Calculated properties

| crystal | symmetry | system | method | Debye temperature derived from elastic moduli [K] | measured |
|---|---|---|---|---|---|
| GeSn5N8 | #6 | - | SevenNet-0 (machine-learned potential) | 329.2 | - |
| GaSc3YN5 | #160 | - | DFT-PBE | 648.3 | - |
| AlNbC2 | P63mc | - | DFT-PBE | 531.8 | - |
| M-type TaLuO4 | #15 | - | DFT-PBE | 389.6 | - |
| AlGaInAs3 | #44 | - | PET-OMAD-S (machine-learned potential) | 283.5 | - |
| NbC | #194 | - | DFT-PBEsol | 660.8 | NbC (Fm-3m): Debye temperature = 761 K (calorimetric, per gram-atom of alloy, low-temperature heat capacity) |
| gamma-TiAl | P4/mmm | - | DFT-PBE | 555.3 | - |
| BiMgRb | #129 | in the unit cell of KMgBi | DFT-r2SCAN | 162.8 | - |
| VHfN2 | #187 | - | DFT-PBEsol | 589.2 | - |
| In2Ag2SeS3 | #5 | - | DFT-PBEsol | 200.3 | - |
| B3PAsSb | #44 | - | MACE-MPA-0 (machine-learned potential) | 486.6 | - |
| rock-salt GaP | #225 | - | MACE-MPA-0 (machine-learned potential) | 430.8 | GaP (F-43m): Debye temperature = 436 K (calorimetric, low-temperature limit) |
| Ga3AlO6 | #8 | - | DFT-PBEsol | 584.6 | - |
| SnCe3O8 | #12 | - | DFT-PBEsol | 416.7 | - |
| Sc2GaN3 | P-6m2 | - | DFT-r2SCAN | 593.4 | - |
| δ-WN | P-6m2 | - | PET-OMat-S (machine-learned potential) | 450.2 | - |